First-principles data

According to PBE, neutral antisite cadmium on the tellurium sublattice (Cd<sub>Te</sub>) in Cd<sub>2</sub>SeTe (P-4m2, no. 115) (relative to the pure elements, supercell of 32 atoms) has a defect formation enthalpy ΔH<sub>f</sub> of 2.30 eV.
According to r²SCAN, a (10-10)-oriented Ti<sub>3</sub>Ta<sub>3</sub>Ru<sub>4</sub>Cu<sub>2</sub> surface (P-3m1, no. 164) (thickness t = 3.8 Å) (remark: doubtful: it includes the strain energy of another functional's geometry) has a surface formation energy of 2.51 J m-2.